Calculated properties

HSE06 ΔSCF on r²SCAN+rVV10 geometries predicts that a Cl atom (bonded to Ga of the surface) of reacted Si2Cl6 (split into Cl5Si2 (on As) and Cl (on Ga)) on clean (110) surface of GaAs (coverage 0.74 × 10¹⁴ cm⁻²) (remark: not checked against measurements; other products may be lower) has a Cl 2p3/2 XPS chemical shift referenced to the Cl atom bonded to Si in the free Si₂Cl₆ molecule of -3.60 eV.
PBEsol ΔSCF on r²SCAN+rVV10 geometries gives a Ga atom (in C4H10Ga; bonded to 2 C, and to 2 O of the surface) of the adsorbed product of the step O-H* + GaEt3 → O-GaEt2* + C2H6 on hydroxylated monoclinic HfO2(-111), with 2.3 terminal OH and 2.3 bridging OH per nm² (coverage 0.76 per nm²) (remark: not checked against measurements; the product may have lower forms) a ΔEB(Ga 2p3/2) referenced to Ga bonded to 3 C in gas-phase Ga(C2H5)3 of -1.03 eV.
PBE0-D3(BJ)/SMD//B3LYP-D4 predicts that water-induced Si–O bond scission of Si(OH)₂F-OH in aqueous medium (associative reaction in pure water with 3 more waters included explicitly) (remark: this method missed its lab check; the change with temperature is unreliable) has a log₁₀(k_TST/s⁻¹) per bond (pure H₂O, 80 °C) of 3.5 and a log₁₀(k_TST/s⁻¹) per bond (pure H₂O, 160 °C) of 3.3.
r2SCAN predicts that Zr diffusion along the coincidence interface of Cu(111) with Si-terminated 3C-SiC(111) (matched at 13:9 surface cells, rotated by 13.9°, SiC strained by -1.4% and -1.4%) (remark: this method missed its lab check; an idealized interface; may depend on the cell's width) has an E_seg relative to the most stable bulk Cu site (negative = bound) of -1.07 eV.
PBE0-D3(BJ)//ωB97X-D3(BJ) predicts that the gas-phase dissociative electron attachment e⁻ + Pt(C2Me2)(CO)2 → Pt(C2Me2)(CO)⁻ + CO (C2Me2: 2-butyne) (remark: not checked against measurements) has a thermodynamic threshold (T = 0 K) of 0.71 eV.
r²SCAN+rVV10 gives a polar Pca2_1 Hf₀.₅Zr₀.₅O₂(001) slab between the O faces of two RuO₂(100) electrodes shorted together (8 cation planes thick, ordered alloy, rutile RuO2 strained to fit the film, abrupt single-domain model, polarization counted from cubic fluorite, with 1/2 O removed and 1/2 F added for each outermost cation at its top interface, polarized toward the top interface, at the interface that the polarization points away from) (remark: not checked against measurements; an electrode reconstructed; the film reconstructed here) an areal density of Hf(film)–Ru(electrode) contacts of 6.3 per nm², a length of the shortest contact between hafnium in the film and ruthenium in the electrode of 3.06 Å and a mean interfacial bond length between film Hf and electrode Ru of 3.21 Å.
r2SCAN predicts that an O atom (bonded to 1 In, 1 Ga and 2 Zn; 2.47 Å from the defect) at an O vacancy with one H 2.7 Å away (charge -1; as H on metal; the missing O was bonded to 2 In and 2 Zn; the metals nearest to the vacant site are In at 1.7 Å, Zn at 1.9 Å, In at 2.0 Å, Zn at 2.7 Å and Ga at 3.6 Å) in amorphous In-Ga-Zn oxide (In:Ga:Zn = 5:1:6) (remark: such values missed their lab check; a learned potential made the glass; it may ionize in a larger cell; metals trap two of the electrons, and in HSE06 such forms are almost never as stable as charge +1) has a ¹⁷O quadrupolar coupling constant C_Q of 1.47 MHz and a η (EFG) of 0.75.
HSE06 ΔSCF on r²SCAN geometries gives an O atom (neighbours Ga at 1.82 Å (which has 4 O), Ga at 1.86 Å (4 O), Ga at 2.03 Å (4 O); 2.49 Å from the defect) at an O vacancy holding two H (charge 0; as two H on metals; the missing O was bonded to 1 In, 2 Ga and 1 Zn; nearest metals Ga at 2.0 Å, Ga at 2.2 Å, In at 2.3 Å, Zn at 2.8 Å and Ga at 3.4 Å) in amorphous indium gallium zinc oxide with an atomic ratio of In:Ga:Zn = 2:3:1 (remark: not checked against measurements; a learned potential made the glass) a ΔBE(O 1s) relative to the O mean in the defect-free film of 0.30 eV.